Simulation summary

When Rb2Pd3S4 [Fmmm] is calculated with r²SCAN, the density is 4.56 g/cm³, the energy above competing phases is -67 meV/atom and the cohesive energy is 3.71 eV/atom.
We ran r²SCAN on the (010) surface of In8Ge7O24(CO4) [Cm] and found that its surface energy is 1.25 J/m².